Task: estimate the DFT (r2SCAN) result for YMn2C2 [Fddd].
Answer: resistivity times mean free path along worst axis 33.9 ×10⁻¹⁶ Ω m²

Q: What does DFT (r2SCAN) give for BiMnIn2S6 [P-1]?
A: The gap slope with pressure is 13.4 meV/GPa, the calculated gap slope with log volume is -0.75 eV, the calculated least direct gap slope with log volume is -0.75 eV, the log moment slope with log volume is 0.42 and the hydrostatic bulk modulus is 55.6 GPa.